Computed values

At the r2SCAN+rVV10 level, wurtzite GaN with Sc on 41.7% of the cation sites (stress-free, one quasi-random Ga28Sc20N48 cell, uniform polarization reversal through the layered hexagonal structure) (remark: this method missed its lab check; real films switch at far lower fields) shows an intrinsic coercive field for forward switching, from the steepest slope of the energy path of 13.3 MV/cm and an ideal coercive field from the steepest point of the switching energy profile, backward of 13.4 MV/cm. According to r2SCAN+rVV10, Hf₀.₅Zr₀.₅O₂:(In,Nb) in the polar Pca2₁ phase, on 12.5% and 12.5% of cation sites respectively (zero stress, single Hf₁₂Zr₁₂In₄Nb₄O₆₄ SQS, homogeneous polarization switching via the tetragonal phase) (remark: this method missed its lab check; real films switch at far lower fields) has an intrinsic coercive field for forward switching, from the steepest slope of the energy path of 9.5 MV/cm and an ideal coercive field from the steepest point of the switching energy profile, backward of 12.9 MV/cm. At the DFT (LDA) level, Al₀.₈₃Sc₀.₁₇N (wurtzite, compensated vacancies, cation sites 2.08% vacant, N sites 2.08% vacant) (zero stress, single Al₃₉Sc₈N₄₇ SQS, homogeneous polarization switching via the nonpolar h-BN-like phase) (remark: the same calculation in r2SCAN+rVV10 missed its lab check; real films switch at far lower fields) shows an intrinsic coercive field for forward switching, from the steepest slope of the energy path of 12.2 MV/cm and an ideal coercive field from the steepest point of the switching energy profile, backward of 14.3 MV/cm. According to r2SCAN+rVV10, indium-doped wurtzite Al₀.₈₃Sc₀.₁₇N (12.5% of cation sites) (zero stress, single Al₃₄Sc₈In₆N₄₈ SQS, homogeneous polarization switching via the nonpolar h-BN-like phase) (remark: this method missed its lab check; real films switch at far lower fields) has an intrinsic coercive field for forward switching, from the steepest slope of the energy path of 23.5 MV/cm and an ideal coercive field from the steepest point of the switching energy profile, backward of 23.8 MV/cm. According to DFT (LDA), polar orthorhombic (Pca21) Hf0.5Zr0.5O2 with Y on 3.12% of the cation sites, Gd on 3.12% of the cation sites and compensating vacancies on 1.56% of the O sites (stress-free, one quasi-random Hf15Zr15YGdO63 cell, uniform polarization reversal with oxygen crossing the cation planes, through Pbcm) (remark: the same calculation in r2SCAN+rVV10 missed its lab check; real films switch at far lower fields) has an intrinsic coercive field for forward switching, from the steepest slope of the energy path of 17.7 MV/cm and an ideal coercive field from the steepest point of the switching energy profile, backward of 16.7 MV/cm. At the DFT (PBEsol) level, polar orthorhombic HfO₂ doped with 6.25% Si (cation-site basis), dopant-ordered by filling adjacent cation planes perpendicular to the Pca2_1 c axis in turn (mechanically free, Hf₃₀Si₂O₆₄ cell, homogeneous polarization reversal along the pathway through the tetragonal polymorph) (remark: the same calculation in r2SCAN+rVV10 missed its lab check; the tetragonal structure is distorted; real films switch at far lower fields) shows an intrinsic coercive field for forward switching, from the steepest slope of the energy path of 10.7 MV/cm and an ideal coercive field from the steepest point of the switching energy profile, backward of 10.7 MV/cm. At the DFT (r2SCAN) level, Ce-alloyed polar Pca2₁ Hf₀.₅Zr₀.₅O₂ with Ce on 6.25% of cation sites ((001)-oriented film at -2% epitaxial strain, biaxial, one Hf₁₅Zr₁₅Ce₂O₆₄ special quasirandom structure, uniform switching in which polar layers become spacers and vice versa) (remark: the same calculation in r2SCAN+rVV10 missed its lab check; real films switch at far lower fields) shows an intrinsic coercive field for forward switching, from the steepest slope of the energy path of 13.0 MV/cm and an ideal coercive field from the steepest point of the switching energy profile, backward of 12.9 MV/cm. At the DFT (PBEsol) level, Ti-alloyed polar Pca2₁ HfO₂ with Ti on 3.12% of cation sites (zero stress, single Hf₃₁TiO₆₄ SQS, homogeneous polarization switching via the tetragonal phase) (remark: the same calculation in r2SCAN+rVV10 missed its lab check; real films switch at far lower fields) shows an intrinsic coercive field for forward switching, from the steepest slope of the energy path of 16.9 MV/cm and an ideal coercive field from the steepest point of the switching energy profile, backward of 17.2 MV/cm.